Computed values

When initially bare Ge(100), with buckled dimers (p(2×2)), after adsorbing 3.1 HCl per nm² (1.28 nm² cell) is calculated with r2SCAN+rVV10 (remark: from a provisional projection), the mean H-Ge ICOHP (added H bonded to 1 Ge) is -6.13 eV and the mean H-Ge bond order ICOBI (added H bonded to 1 Ge) is 0.93. When initially bare Si0.5Ge0.5(100), with buckled dimers (p(2×2)), after adsorbing 3.3 HF per nm² (1.23 nm² cell) is calculated with r2SCAN+rVV10 (remark: from a provisional projection; one random arrangement of the alloy), the mean H-Ge ICOHP (added H bonded to 1 Ge) is -6.11 eV and the mean H-Ge bond order ICOBI (added H bonded to 1 Ge) is 0.94.